Formula & Space group & System & Method & Remark & Result \\
\hline
reaction Co(EtCp)2* → Co(cyclo[C(CHCH3)CHCHCHCH])(EtCp)* + H* on Si-terminated CoSi2(111) precovered with 6.1 Co per nm² & - & supercell area of 1.49 nm² & rev-vdW-DF2 & this method missed its lab check on clean surfaces' barriers; it binds differently on the clean surface & TS energy shift, covered minus clean surface, gas-referenced -1.14 eV \\
pristine NiAl (110) facet & - & C atom (bonded to H and 2 C; one of 4 alike) of adsorbed MgCp2 (with a ligand detached from its metal), θ = 1.08 nm⁻² & PBEsol ΔSCF on r²SCAN+rVV10 geometries & not checked against measurements; partly dissociated, with a bond stretched by over 18% & core-level C 1s binding-energy shift (relative to C bonded to H, 2 C and Mg in gaseous MgCp2, after adding the adsorbate-free surface's work function) -1.28 eV \\
tetragonal (P42/nmc) HfO2 with Sc on 6.25% of the cation sites and Mo on 3.12% of the cation sites & - & stress-free, one quasi-random Hf29Sc2MoO64 cell & HSE06 hybrid DFT & the same calculation in r2SCAN+rVV10 missed its lab check; the tetragonal cell is distorted, and is tetragonal only on average & εr^S (static, mean) 41.4; ε_min^S (static, smallest principal value) 19.2; intermediate principal clamped static permittivity ε^S 50.4; largest principal low-frequency dielectric constant, clamped (fixed strain) 54.7 \\
WO3 & P21/c & Ba-on-W substitution (Ba_W) & r2SCAN meta-GGA & - & QTAIM charge of the Ba atom with the defect in the 0 charge state 1.66 e; QTAIM charge of the Ba atom with the defect in the -2 charge state 1.66 e; QTAIM charge of the Ba atom with the defect in the -4 charge state 1.63 e \\
β-Ga2O3 & C2/m & Ti–vacancy complex (Ti_Ga–V_O), Ga site: 6-fold O coordination, mean distance 2.00 Å, O site: 3-fold Ga coordination, mean distance 1.87 Å, net moment 1 μB (q = +2) and 0 μB (q = +1), metastable geometry for q = +2 & r2SCAN meta-GGA & one charge is never the lowest (negative U); the pair isn't bound at some charges & mass-weighted displacement ΔQ between charge states +2 and +1 3.45 amu^½ Å; largest shift in atomic position between the relaxed +2 and +1 charge states 0.25 angstrom \\
cubic ZnS & - & As interstitial defect (As_i) & HSE06 hybrid DFT & a lower state may be missing; a further charge may be stable; the guest may have taken a host atom's site; this method missed its lab check & highest stable charge state 3 e \\
bare Ir(111) surface & - & reaction TiCl4 → TiCl3* + Cl* (dissociative adsorption), 1.02 nm² supercell & RPBE//r²SCAN+rVV10 & not checked against measurements & ΔE_ads before reaction (negative if bound) -0.03 eV; reaction energy relative to the separated reactants 0.17 eV; ΔE_rxn from the separated reactants to the product, at the most favourable site found 0.12 eV \\
pre-reactive complex for the protonolysis reaction Ta(CH3O)2(CH3)Cl2 + CH3OH → Ta(CH3O)3Cl2 + CH4 in the gas phase & - & spin-zero state & PW6B95-D3(BJ)//ωB97X-D3(BJ) & not checked against measurements & H − H(separated reactants) at 298 K -48.4 kJ/mol \\
HfZrO4 & Pc & Si–Ta complex (Si_Hf–Ta_Hf), polar orthorhombic phase, Hf and Zr in alternate (001) planes, charge +1, C1 symmetry, local vibrational mode: the 3rd highest of 3 & r2SCAN meta-GGA & its lab check passed, but had no case like this; may lie within the host's longitudinal optical band & isotopic shift Δν in the harmonic approximation (³⁰Si relative to ²⁸Si at the Si atom of the defect) -9.9 cm^-1; harmonic isotopic shift on replacing ¹⁶O with ¹⁸O at a site 1.68 Å from the defect's Si -9.5 cm^-1 \\
a-SiC:H with 42 at.% H (modeled as Si40C44H60) & - & reaction Si-CH3 + CH3OH → Si-OCH3 + CH4 of one molecule with one Si-CH3 bond, at one 1.85 Å bond picked for a low transition state, with the attacked Si bonded to 4 C, and the leaving C to 3 H and 1 Si at angles of 105°, 111° and 116° to the bond, with the molecule beside it, before it reacts & r²SCAN+rVV10 & the glass is a bond-switching model & r(Si_attacked–C_leaving) 1.85 angstrom; Si–O distance (attacked atom to the molecule's O) 3.60 angstrom; separation of the migrating hydrogen from the molecule-derived oxygen 0.97 angstrom; internuclear distance r from the migrating H to the leaving-group C 3.88 angstrom \\
thallium-doped diamond (Fd-3m, 1.56% of C sites substituted, 2.8×10²¹ cm⁻³) & - & periodic dopants in charge state q = 0, undoped lattice parameters from r2SCAN, w/o SOC & LAK on r²SCAN geometries & not checked against measurements; the valence band edge is ill-defined & theoretical center energy of the second-lowest majority-spin in-gap band relative to Ev 1.01 eV; theoretical second-lowest majority-spin in-gap impurity band bottom above the VBM 0.85 eV; theoretical upper band edge of the second-lowest majority-spin defect band in the gap, relative to the valence band top 1.30 eV; filling of the second-lowest spin-majority impurity band within the gap 100 %; Tl weight of the second-lowest majority-spin in-gap impurity band 25 %; share of the second-lowest majority-spin intragap impurity band carried by the host atoms adjacent to the Tl dopant 36 % \\
2H-MoSe2:Mn (P63/mmc, [Mn] = 6.7×10²⁰ cm⁻³, 4.17% of Mo sites) & - & bulk van der Waals crystal, ordered neutral dopants, lattice fixed at undoped-host r2SCAN+rVV10 values, mm2 (C2v) site, without spin-orbit coupling & LAK on r²SCAN+rVV10 geometries & not checked against measurements; another form is close in energy, and other methods may prefer it; one dopant per cell can't show mixed charge states & number of free charge carriers in the host bands per impurity atom 0.00 \\
gas-phase formation of Si(CH3)2(OCH3)2 and CH4 from Si(CH3)3(OCH3) and CH3OH by protonolysis & - & - & transition-state theory with Eckart tunneling on PBE0-D3(BJ)//ωB97X-D3(BJ) & the same calculation in ωB97M-V missed its lab check on rates & log10(k∞/cm³ molecule⁻¹ s⁻¹) at 100 °C -37.5; log10(k∞/cm³ molecule⁻¹ s⁻¹) at 200 °C -32.7; log10(k∞/cm³ molecule⁻¹ s⁻¹) at 300 °C -29.6; log10(k∞/cm³ molecule⁻¹ s⁻¹) at 400 °C -27.4 \\
one Y atom on free-standing monolayer h-BN with a Stone-Wales defect & - & where it lands from below & r²SCAN+rVV10 & this method missed its lab check; the atom heals the defect & z coordinate relative to the sheet's mid-plane -1.95 angstrom \\
reaction AlH(Cp)* → Al(Cp)* + H* on Al/Ru-terminated RuAl(110) & - & - & r²SCAN+rVV10//rev-vdW-DF2 & this method puts whole depositions too far uphill; an adsorbate's ring lies on the surface, and has nearly left its metal; the slab's lower magnetic state isn't used & reaction energy for separately adsorbed reactants and products 0.10 eV \\
monoclinic HfO2 & P21/c & Nb–Sr complex (Nb_Hf–Sr_Hf), charge -1, atom: Sr with 7 O at 2.28 to 2.47 Å, part of the defect & PBEsol ΔSCF on r²SCAN geometries & such values missed their lab check, which had only other elements & Sr 3d XPS chemical shift vs. Sr on the Hf site (q = -2) 0.36 eV \\
the aqueous equilibrium [LaF2(H2O)6]⁺ ⇌ [LaF2(OH)(H2O)5] + H⁺ & - & - & ωB97M-V/SMD//B3LYP-D4 with no outer waters and a literature proton hydration energy & this method missed its lab check; the method's mean absolute error on like measurements is 4.1 log units & pKa value at 25 °C 15.8; ΔG°_rxn(25 °C) 90.4 kJ/mol \\
alpha-Al2O3 & R-3c & Pt interstitial defect (Pt_i), M_tot = 0 μ_B at q = 0, M_tot = 1 μ_B at q = -1, metastable state at q = 0 & HISS & one charge is never the lowest (negative U); such values missed their lab check & E_rel (q = 0, from the q = -1 geometry) 1.65 eV \\
(111)-oriented SrTiO3/BaZrO3 perovskite superlattice & - & 2/2 periodicity in cation planes, stress-free cell, space group P1, pseudocubic frame with a ≤ b ≤ c & DFT-LDA & not checked against measurements; functionals disagree on how polar it is; the cell is polar, so this may be a frozen ferroelectric's response; omits the quantum motion that keeps real SrTiO3 non-polar & ionic polarisation (point-charge model, formal valences) 1.6 μC/cm² \\
clean diamond(100)-(2×1) surface with symmetric dimers & - & etch step CHF3(g) → CF2 (near the surface, with no covalent bond to it) + F (on 1 C) + H (on 1 C) (CHF3 breaking its C-F bond), cell area 1.01 nm² & transition-state theory on r²SCAN+rVV10 & not checked against measurements; other bonds change too; r2SCAN+rVV10's magnetism here may be an artefact & log10 of the reaction rate per free site in s⁻¹ from the gas phase at 1 Torr and 25 °C -21.5; log10 of the reaction rate per free site in s⁻¹ from the gas phase at 1 Torr and 250 °C -11.5; log10 of the reaction rate per free site in s⁻¹ from the gas phase at 1 Torr and 600 °C -5.9; log10 of the elementary-step rate constant in s⁻¹ from the adsorbed state at T = 25 °C -14.9; log10 of the elementary-step rate constant in s⁻¹ from the adsorbed state at T = 250 °C -3.5; log10 of the elementary-step rate constant in s⁻¹ from the adsorbed state at T = 600 °C 2.6 \\
Au & Fm-3m & substrate-free layer, 0.71 nm thick, parallel to the (111) plane, 3-atomic-layer slab, ordered Cl adsorption on the top side at a coverage of 6.8 × 10¹⁴ atoms/cm², conduction along [10-1] at 300 K & RPBE on rescaled r²SCAN geometries & not checked against measurements; the adsorbed atoms are so close that they probably repel and overlap & Sharvin conductance per unit width with EF shifted by -0.2 eV 5.69 G₀/nm; Sharvin conductance per unit width with EF shifted by -0.1 eV 6.05 G₀/nm; Sharvin conductance per unit width with EF shifted by +0.1 eV 5.54 G₀/nm; Sharvin conductance per unit width with EF shifted by +0.2 eV 5.59 G₀/nm \\
H/Si0.5Ge0.5(100)-(2×1) at a coverage of one H on each dimer atom & - & etch step (*Ge)2(*SiH)Ge• + SF6(g) → (*Ge)2(*SiH)GeF + SF5(g) (the dangling bond taking F from SF6), cell area 1.22 nm² & r²SCAN+rVV10 & its k-points omit Γ, so the gap may be too wide; one random arrangement of the alloy & slab HOMO energy vs. vacuum before the reaction step -4.99 eV; energy of the lowest unoccupied state of the initial slab, referenced to vacuum -4.10 eV; highest occupied orbital energy ε_HOMO of the slab relative to E_vac (post-step, any volatile product removed) -5.38 eV \\
reaction Al(CH3CH(CH2)CH3)3Cl* → Al(CH3CH(CH2)CH3)3* + Cl* on Al/Cu-terminated θ-CuAl2(101) & - & - & optB88-vdW//rev-vdW-DF2 & this method puts whole depositions too far uphill & reaction energy for separately adsorbed reactants and products -0.15 eV \\
a-InZnO (In:Zn = 2:1) & - & O atom (neighbours In at 2.09 Å (which has 6 O), In at 2.19 Å (6 O), In at 2.25 Å (5 O); 2.56 Å from the defect) at interstitial H (charge -1; as H on metal; nearest metals In at 1.8 Å, In at 1.9 Å, Zn at 2.6 Å, In at 3.2 Å and Zn at 3.5 Å) & LAK ΔSCF on r²SCAN geometries & not checked against measurements; a learned potential made the glass; usually not the lowest form at this charge; without the cell's charged background, about 0.2 eV higher per unit of positive charge & O 1s core-level binding energy shift relative to the O average in the defect-free film -1.04 eV \\
a-InGaZnO (In:Ga:Zn = 4:2:3) & - & In atom (with a share of the trapped electrons; neighbours O at 2.09, 2.10 and 2.15 Å; nearest metal In at 2.88 Å; 1.86 Å from the defect) at an O vacancy with one H 2.8 Å away (charge -1; as H on metal; the missing O was bonded to 3 In; the metals nearest to the vacant site are In at 1.9 Å, In at 2.0 Å, In at 2.5 Å, In at 3.1 Å and In at 3.2 Å) & LAK on r²SCAN geometries & such values missed their lab check, which had only other elements; a learned potential made the glass; metals trap two of the electrons, and in HSE06 such forms are almost never as stable as charge +1 & indium-115 quadrupolar coupling C_Q -203 MHz; EFG asymmetry parameter η 0.60 \\
the reaction TaBr* → Ta* + Br* on Al-terminated Al3Ta(110) precovered with 2.9 I per nm² & - & 1.4 nm² cell & rev-vdW-DF2 & this method missed its lab check on clean surfaces' barriers; an adsorbed state may be short-lived & forward activation barrier from the adsorbed reactant 0.38 eV; ETS − E(separately adsorbed products) 0.25 eV \\
a-GaZnO (Ga:Zn = 2:1) & - & O atom (bonded to 3 Ga; 2.94 Å from the defect) at interstitial H (charge -1; as a hydroxyl; nearest metals Ga at 2.4 Å, Ga at 2.6 Å, Ga at 2.9 Å, Zn at 3.0 Å and Ga at 3.1 Å) & r2SCAN meta-GGA & not checked against measurements; a learned potential made the glass; metals trap two of the electrons; without the cell's charged background, about 0.2 eV higher per unit of positive charge; with the core hole its sign may differ & initial-state ΔBE(O 1s) vs. the O mean in the defect-free film 0.64 eV; O 1s binding energy shift in the initial-state approximation, relative to the same atom without the defect -0.04 eV \\
the reaction Rh(CH2CHCH2)(CO)2* + O* → Rh(CH2CHCH)(CO)2* + OH* on Rh(100) & - & - & rev-vdW-DF2 & - & stretched C-H bond length in the TS geometry (bond breaking) 1.38 angstrom; length of the forming H-O bond in the transition state 1.20 angstrom; imaginary frequency of the transition state (magnitude, rigid slab) 1341 cm^-1; q_Bader(ads) at the TS -1.11 e; ZPE correction to the forward barrier -0.15 eV \\
Ti2AlC & P63/mmc & Fe on Al's site & PBEsol on r²SCAN geometries & not checked against measurements & defect formation energy of dissolved Fe, chemical potentials fixed by bulk Fe and bulk Al 2.16 eV \\
nitrogen on the oxygen site near the Al2O3/Al0.25Ga0.75N(0001) interface & - & interface 1 between Al0.25Ga0.75N (Ga face, (0001)) and amorphous Al2O3, 4.7 Å into the Al2O3, 3 Al nearest neighbours & HSE06 hybrid DFT & one site in one model & M_tot (spin) for charge state -1 0.00 Bohr magnetons; shortest interatomic distance from the N atom to a bonded neighbour, Al, charge state -1 1.809 angstrom; q_IAO(N), charge state -1 -1.14 e \\
the aqueous cleavage of the Si-O bond of Si(CF3)(OH)2-OSiH3 (a cluster model of a low-k film or a silane's monolayer) by HF2⁻ & - & 3 further explicit waters, etchant at 1 mol/L, associative path & LC-ωPBE-D3(BJ)/SMD//B3LYP-D4 & this method missed its lab check; the change with temperature is unreliable & log10 of the Eyring rate constant per bond (s⁻¹) at 80 °C and 1 M etchant 7.5 \\
rearranged clean β-Si3N4(0001) following N → 3 Br substitution at 1.3 sites/nm² & - & 1.50 nm² supercell & r²SCAN+rVV10 & a rebuilt layer, which a real surface needn't reach & ⟨q_Bader⟩ before modification, surface Si sites taking up 1 added Br 3.09 e; ⟨q_Bader⟩ after modification, surface Si coordinated by 1 added Br 3.10 e; mean Si–N back-bond length before modification, for back bonds that stay intact, surface Si bonded to 1 of the added Br 1.771 angstrom; mean interatomic distance along intact Si–N back bonds in the modified surface, for surface Si binding 1 added Br 1.729 angstrom \\